Computed values

Q: What does GGA-PBEsol give for TiWCP (space group P6̄m2)?
A: The electronic density of states near the Fermi level (within about 0.4 eV) is 0.376 states/eV per atom.

Task: estimate the r²SCAN+SOC result for As_Sb in rhombohedral Sb (space group R3̄m) (6.25% As) (remark: doubtful: the k-mesh, or the interpolation on it, may be too coarse).
Answer: electronic density of states near the Fermi level (within about 0.4 eV) 0.168 states/eV per atom

Q: What does GGA-PBE give for neutral Ti_Al (site 3 of 3) in TiTaAl₆ (space group Cmmm) (under +1.5% of biaxial strain in the (001) plane ({110} on the underlying tetragonal axes), 32-atom cell)?
A: The electronic density of states near the Fermi level (within about 0.4 eV) is 0.356 states/eV per atom.

Q: What does r²SCAN give for F_C in Zr₃CN (space group R3c) (1 in 6)?
A: The electronic density of states near the Fermi level (within about 0.4 eV) is 0.533 states/eV per atom.

Q: What does r²SCAN give for In_Ag (next to 9 Ag and 3 Al) in Ag₄Al (space group R3̄m) (3.57% In)?
A: The electronic density of states near the Fermi level (within about 0.4 eV) is 0.273 states/eV per atom.

Q: What does r²SCAN give for Pb_V in Ti₂TaVSi₄ (space group Pmm2) (1 in 4)?
A: The electronic density of states near the Fermi level (within about 0.4 eV) is 0.540 states/eV per atom.

Q: What does GGA-PBEsol give for Sb_Si in Pt₅InSi (space group P4/mmm) (1 in 4) (remark: doubtful)?
A: The electronic density of states near the Fermi level (within about 0.4 eV) is 0.333 states/eV per atom.

Q: What does GGA-PBEsol give for neutral Vac_O (next to 1 Nb and 2 V) in NbVO₄ (space group I4₁md) (36-atom cell)?
A: The electronic density of states near the Fermi level (within about 0.4 eV) is 0.447 states/eV per atom, the electron spin polarization in an energy window around EF is 46.59 %, the total spin moment per cell is 11.44 Bohr magnetons and the maximum atom-resolved spin moment is 1.387 Bohr magnetons.